DFT results

- amorphous SiO2 surface bearing 4.1 OH groups per nm², reaction O-H* + MoO2Cl2 → O-MoO2Cl* + HCl at a full inhibitor layer of (3-aminopropyl)triethoxysilane (bound by APTES + H* → SiC7H18NO2* + C2H6O; 1.4 per nm²), 1.45 nm² supercell: ωB97M-V//r2SCAN+rVV10 (remark: not checked against measurements; an unconfirmed saddle; one patch of a glass that a learned potential made; the slab has a lower form) transition-state energy (relative to the separated reactants) 0.02 eV, activation barrier (from the adsorbed state) 1.04 eV
- clean copper (111) surface, reaction Hf(OtBu)4 → Hf(OtBu)3* + OtBu* (Hf(OtBu)4 = tetrakis(tert-butoxo)hafnium) at a full inhibitor layer of butanethiol (bound by BuSH → C4H9S* + ½ H2; 6.1 per nm²), 1.48 nm² supercell: rev-vdW-DF2//r2SCAN+rVV10 (remark: not checked against measurements; a higher saddle may lie on the way; a surface atom is drawn up, over an unknown barrier; an inhibitor lifts off the surface, over an unknown barrier; an unconfirmed saddle; includes a rearrangement of the surface; the inhibitors move aside, over an unknown barrier) transition-state energy (relative to the separated reactants) 1.95 eV, activation barrier (from the adsorbed state) 2.46 eV, shift of the transition-state energy by the inhibitor (inhibited less uninhibited surface, each at its best site) 2.30 eV
- clean TiN(100) surface, reaction MoCl5 → MoCl4* + Cl* at a full inhibitor layer of methanethiol (bound by MeSH → CH3S* + ½ H2; 6.2 per nm²), 1.78 nm² supercell: optB88-vdW//r2SCAN+rVV10 (remark: not checked against measurements; the top may be a constrained point on the way into the layer) transition-state energy (relative to the separated reactants) -1.08 eV, shift of the transition-state energy by the inhibitor (inhibited less uninhibited surface, each at its best site) 3.99 eV
- amorphous HfO2 surface bearing 6.7 OH groups per nm², reaction Ru(tmm)(CO)3 → Ru(tmm)(CO)2* + CO (Ru(tmm)(CO)3 = tricarbonyl(trimethylenemethane)ruthenium) at a full inhibitor layer of ethanol (bound by EtOH + OH* → C2H5O* + H2O; 5.9 per nm²), less one molecule per cell,, 1.19 nm² supercell: r2SCAN+rVV10 (remark: not checked against measurements; one patch of a glass that a learned potential made) transition-state energy (relative to the separated reactants) 1.67 eV, activation barrier (from the adsorbed state) 2.34 eV, shift of the transition-state energy by the inhibitor (inhibited less uninhibited surface, each at its best site) 0.97 eV, reaction energy (from the separated reactants to the adsorbed products) 1.47 eV, reaction energy (from the separated reactants to the separated products) 1.94 eV